First-principles data

PBEsol run on HfGe3O8 (Pm, No. 6) finished: mean distance from the Ge site to its 5 nearest neighbours = 1.853 Å